crystal; space group; theory; result
cadmium neptunium fluoride CdNpF₆; No. 225; r2SCAN+U; "mean Bader charge (Cd) 1.58 e; mean Bader charge (Np) 2.84 e; mean Bader charge (F) -0.74 e"
HfZrTiZn intermetallic; No. 99; r2SCAN; "permittivity at 633 nm (ε1) -9.0; permittivity at 633 nm (ε2) 20"